DFT results

- a-Al$_{2}$SiO$_{5}$, reaction Al-O + H2 → Al-H + H-O of one molecule with one Al-O bond, TS, one representative scissile bond (originally 1.76 Å), attacked Al centre bound to 4 O, leaving-group O bound to 3 Al at 114° and 128° to the scissile bond: r²SCAN+rVV10 (remark: a learned potential made the glass; the attacked bond doesn't fully break; a higher saddle may lie on the way) net Bader charge of the aluminum atom under attack 2.48 e, net Bader charge on the departing O -1.55 e, Bader effective charge of the attacking H atom from the molecule -0.68 e, atoms-in-molecules (AIM) net charge of the transferred hydrogen 0.61 e